Cu2In (space group Cmcm) was studied in r2SCAN+SOC, where its electronic density of states near the Fermi level (within about 0.2 eV) equals 0.266 states/eV per atom.